Calculated properties

PBEsol on r²SCAN+rVV10 geometries gives a ferroelectric Pca2_1 HfO2(001) film sandwiched between Ti-terminated TiC(111) electrodes under short-circuit conditions (abrupt monodomain MFM stack, ferroelectric of 8 cation layers, rs-TiC strained to its lattice, P with respect to cubic fluorite) (remark: the same calculation in HSE06 missed its lab check; the film became distorted at an interface) an E_C − E_F at the interface that the polarisation points away from of 0.90 eV, a Schottky barrier for electrons Φ_Bn (P toward the contact) of 0.47 eV, a φ_Bp at the interface where P points from the electrode into the film of 3.44 eV and a p-type SBH (polarization into the interface) of 3.87 eV.
DFT (r2SCAN) gives the (H_i + V_C) complex in 4H-SiC (P63mc) (at the k site of the C sublattice, magnetization 1 μB (charge state +2) and 0 μB (charge state +1), metastable geometry in charge state +2) (remark: one charge is never the lowest (negative U); such energies were too low in their lab check) a vertical optical emission energy, conduction band to defect, charge +2 before capture of 1.48 eV and a vertical photoionization energy for hole emission from charge state +2 of 1.13 eV.
rev-vdW-DF2//r²SCAN+rVV10 gives the removal of one surface atom as SiBr4(g) on Si(111)-(2×2) with adatoms and rest atoms and 3.9 HBr nm⁻² adsorbed on the initially clean surface (simulation cell with a 1.53 nm² cross-section parallel to the surface) (remark: not checked against measurements; a rebuilt layer, which a real surface needn't reach; an upper bound) a ΔE_removal at the most favorable site found, with any ligands drawn from the surface of 4.43 eV.
PBE0-D3(BJ)//ωB97X-D3(BJ) predicts that the product complex of the gas-phase protolysis NbCp(CO)4 + HCOOH → Nb(HCOO)(CO)4 + CpH (singlet) (remark: not checked against measurements) has a 298 K enthalpy referenced to the isolated reactants of 100.0 kJ mol⁻¹.
hybrid DFT (HSE06) gives gallium vacancy in the vicinity of the interface between a pseudomorphic Al0.25Ga0.75N layer and GaN(0001) (in GaN, 1.6 Å from interface 2 (GaN (000-1), N face, against Al0.25Ga0.75N), 4 N neighbours) (remark: one site in one model) a total spin magnetic moment (q = -2) of 1 μB, a smallest N-N interatomic distance across the vacant site (charge state -2) of 3.46 Å and a highest Hirshfeld atomic spin density, on N, q = -2 of 0.75 μB.
PBEsol ΔSCF on HSE06 geometries gives a Si atom (bonded to 1 F at 1.59 Å, 2 O at 1.60 to 1.62 Å and 1 Si at 2.32 Å; bonded to the added F; 1.3 Å into the amorphous SiO2 from the interface) at a Si dangling bond (backed by two O and one Si) with added F (charge 0; 1.7 Å into the amorphous SiO2 from the interface) in a stack of SiO2 on strained Si0.75Ge0.25(110) lattice-matched in plane to Si (remark: atoms' shifts narrowly missed their lab check; one small model of the interface; the frozen core made Si's shifts 12% too large in test molecules; includes this model's interface dipole) a ΔBE(Si 2p) vs. the interior average of defect-free Si0.75Ge0.25 of 2.49 eV, a silicon 2p chemical shift excluding final-state screening, referred to the average photoemission line inside the Si0.75Ge0.25 without the defect of 1.09 eV and a core-hole relaxation part of the Si 2p chemical shift with respect to the mean line inside the defect-free Si0.75Ge0.25 of 1.40 eV.
DD-PBE0 on HSE06 geometries gives Y on Al's site next to a vacancy of O in alpha-Al2O3 (R-3c) (charge -1, spin 1/2, about C1 symmetry, nucleus: O with 3 Al at 1.80 to 1.92 Å and 1 Y at 2.27 Å, 2.27 Å from the atom with the most spin) a ¹⁷O hyperfine coupling (A_xx + A_yy + A_zz)/3 of -22.0 MHz, a ¹⁷O anisotropic hfi parameter (A∥ − a)/2 of -4.82 MHz, a C_Q(¹⁷O) of 2.94 MHz and a N↑ − N↓ in the atom's Voronoi cell of 0.042 electrons.
r²SCAN+rVV10 gives a single Mn adatom at a close-packed step of Al(100) (remark: this method missed its lab check on barriers; the adatom is metastable, as it's lower once it enters or rearranges the surface) an upper-terrace surface diffusion activation energy, hop mechanism of 0.686 eV, an edge-diffusion activation barrier at the lower step edge (hop mechanism) of 0.343 eV, a step-edge crossing barrier for a downward hop, referenced to the adatom at the upper edge of 0.962 eV, a step-edge (Ehrlich–Schwoebel) barrier for interlayer hopping, descent saddle minus terrace saddle of 0.213 eV, an exchange barrier for interlayer transport down the step, measured from the upper-edge site of 0.299 eV and an Ehrlich–Schwoebel barrier for exchange (step-descent saddle energy minus terrace saddle energy) of -0.451 eV.